DFT results

r²SCAN predicts that Zr2TiNb6Cu in R-3m has a theoretical density of 7.72 g/cm^3, an E_coh of 5.78 eV per atom and a density of states at the Fermi level of 1.142 per eV per atom. r²SCAN gives Sr2NiIrO6 in #83 a theoretical density of 7.26 g/cm^3, an energy above the lowest-energy combination of other phases of 83 meV per atom, an E_coh of 5.09 eV per atom and a density of states at the Fermi level of 0.36 per eV per atom. r²SCAN gives TlFeO2 in #122 a theoretical density of 7.40 g/cm^3, an energy above the lowest-energy combination of other phases of 30 meV per atom and an E_coh of 4.43 eV per atom. r2SCAN+rVV10 predicts that YbOI in P4/nmm has a theoretical density of 7.65 g/cm^3, an energy above the lowest-energy combination of other phases of -68 meV per atom, an E_coh of 4.84 eV per atom and a density of states at the Fermi level of 0.80 per eV per atom. r²SCAN predicts that Mg2TaNi3 in P-3m1 has a theoretical density of 8.12 g/cm^3, an energy above the lowest-energy combination of other phases of 80 meV per atom, an E_coh of 4.37 eV per atom and a density of states at the Fermi level of 0.69 per eV per atom. Experimentally, MnGaF5 (α, MnCrF5 type, Cmmm) has a density of 4.09 g/cm³ (297 K). r2SCAN+U+rVV10 gives MnGaF5 in C2/c a theoretical density of 4.14 g/cm^3 and an energy above the lowest-energy combination of other phases of 16 meV per atom. r²SCAN gives Ca2BiO4 in Pbam a theoretical density of 5.86 g/cm^3, an energy above the lowest-energy combination of other phases of 42 meV per atom, an E_coh of 4.87 eV per atom and a density of states at the Fermi level of 0.31 per eV per atom. r²SCAN gives Ba3In2O5F2 in #139 a theoretical density of 6.29 g/cm^3, an energy above the lowest-energy combination of other phases of 9 meV per atom and an E_coh of 5.03 eV per atom. GGA-PBE gives Ag3AsS4 in Pmn21 a theoretical density of 4.71 g/cm^3, an energy above the lowest-energy combination of other phases of 7 meV per atom and an E_coh of 2.94 eV per atom. r²SCAN gives ZrPdB in #216 a theoretical density of 7.67 g/cm^3, an energy above the lowest-energy combination of other phases of 565 meV per atom, an E_coh of 5.69 eV per atom and a density of states at the Fermi level of 0.76 per eV per atom. GGA-PBE predicts that GdMgAu2 in #123 has a theoretical density of 11.05 g/cm^3, an E_coh of 3.48 eV per atom and a density of states at the Fermi level of 0.71 per eV per atom. r2SCAN+rVV10 predicts that TlEuCl3 in #167 has a theoretical density of 4.88 g/cm^3, an energy above the lowest-energy combination of other phases of 71 meV per atom and an E_coh of 3.85 eV per atom. r²SCAN gives TiVSe4 in #10 a theoretical density of 5.14 g/cm^3, an energy above the lowest-energy combination of other phases of 14 meV per atom, an E_coh of 4.31 eV per atom and a density of states at the Fermi level of 0.25 per eV per atom. r²SCAN gives Cs2RhO2 in #71 a theoretical density of 6.49 g/cm^3, an energy above the lowest-energy combination of other phases of 142 meV per atom, an E_coh of 3.50 eV per atom and a density of states at the Fermi level of 0.17 per eV per atom. r²SCAN gives NiCoSe4 in #14 a theoretical density of 6.80 g/cm^3 and a density of states at the Fermi level of 0.35 per eV per atom. r²SCAN gives ordered Sr1.5Ca0.5Sn in #132 a theoretical density of 3.65 g/cm^3, an energy above the lowest-energy combination of other phases of 51 meV per atom and an E_coh of 3.06 eV per atom. r²SCAN gives Cs4Ni3PdO8 in #38 a theoretical density of 4.36 g/cm^3, an energy above the lowest-energy combination of other phases of 19 meV per atom and an E_coh of 3.95 eV per atom. r2SCAN+rVV10 predicts that TaSiCl8 in #2 has a theoretical density of 3.07 g/cm^3 and an E_coh of 3.92 eV per atom. r²SCAN predicts that Pd2BeAl in #123 has a theoretical density of 8.12 g/cm^3, an energy above the lowest-energy combination of other phases of 47 meV per atom, an E_coh of 4.60 eV per atom and a density of states at the Fermi level of 0.34 per eV per atom. r2SCAN+U gives Cs2Ga2U3O13 in #166 a theoretical density of 6.15 g/cm^3. r²SCAN predicts that SmZn2Al2 in #139 has a theoretical density of 5.98 g/cm^3, an energy above the lowest-energy combination of other phases of -51 meV per atom and a density of states at the Fermi level of 0.27 per eV per atom. r2SCAN+rVV10 gives PdF4 in #65 a theoretical density of 5.21 g/cm^3, an energy above the lowest-energy combination of other phases of 96 meV per atom and an E_coh of 2.89 eV per atom. r2SCAN+rVV10 gives Ba2PbCl6 in P-62m a theoretical density of 4.70 g/cm^3, an energy above the lowest-energy combination of other phases of 4 meV per atom and an E_coh of 4.22 eV per atom. r2SCAN+rVV10 predicts that GdCoZnGa3 in #63 has a theoretical density of 8.23 g/cm^3, an energy above the lowest-energy combination of other phases of 45 meV per atom, an E_coh of 3.78 eV per atom and a density of states at the Fermi level of 0.40 per eV per atom. r2SCAN+rVV10 gives KMgBi in #129 a theoretical density of 4.57 g/cm^3, an energy above the lowest-energy combination of other phases of -153 meV per atom and an E_coh of 2.38 eV per atom. r²SCAN gives Ni6SnSb in Pmm2 a theoretical density of 9.82 g/cm^3, an energy above the lowest-energy combination of other phases of 17 meV per atom, an E_coh of 4.33 eV per atom and a density of states at the Fermi level of 0.63 per eV per atom. r²SCAN predicts that LuPdAl in #189 has a theoretical density of 9.03 g/cm^3, an energy above the lowest-energy combination of other phases of 17 meV per atom, an E_coh of 4.91 eV per atom and a density of states at the Fermi level of 0.57 per eV per atom. r²SCAN predicts that Fe2CoSi in P4/nmm has a theoretical density of 7.57 g/cm^3, an E_coh of 5.01 eV per atom and a density of states at the Fermi level of 0.551 per eV per atom. r²SCAN gives LiMgF3 in #161 a theoretical density of 2.97 g/cm^3 and an E_coh of 4.74 eV per atom. r²SCAN gives ScW7 in #229 a theoretical density of 17.10 g/cm^3, an energy above the lowest-energy combination of other phases of 135 meV per atom, an E_coh of 7.34 eV per atom and a density of states at the Fermi level of 0.62 per eV per atom. r²SCAN gives YFe3NiB in #191 a theoretical density of 6.89 g/cm^3, an E_coh of 5.02 eV per atom and a density of states at the Fermi level of 0.396 per eV per atom. r2SCAN+U predicts that Sm2MgCoO6 in #14 has a theoretical density of 7.22 g/cm^3 and an energy above the lowest-energy combination of other phases of -13 meV per atom.